DFT results

Calculations on one N atom replacing one O atom in a-InGaZnO4 at a reduced density of 5.53 g/cm³ (at an O site originally bonded to Ga at 1.85 Å, Zn at 1.87 Å, Zn at 1.97 Å, Fermi level at the conduction band minimum, against ½N2 and ½O2) with HSE06 hybrid DFT (remark: a learned potential made the glass; not checked against measurements, and a related check on crystals missed; one site in one model) yield an E^f (q = +1) of 5.32 eV and an E^f (q = -1) of 4.41 eV. Calculations on the Rh(acac)(CO) surface species (acac = 2,4-pentanedionate) on (111)-oriented Rh (acac: acetylacetonate) with rev-vdW-DF2 (remark: this method missed its lab check) yield a ΔE_form (ref. Rh(s), CH4(g), H2O(g), H2(g)) of 5.69 eV. Calculations on RuO(cymene) adsorbed on Ru(0001) (cymene: p-cymene) with RPBE//rev-vdW-DF2 (remark: the same calculation in rev-vdW-DF2 missed its lab check) yield a ΔE_form (ref. Ru(s), CH4(g), H2O(g), H2(g)) of 10.71 eV. Calculations on PH on the (110) surface of molybdenum with optB88-vdW//rev-vdW-DF2 (remark: the same calculation in rev-vdW-DF2 missed its lab check) yield a formation energy relative to PH3(g) and H2(g) of -2.30 eV.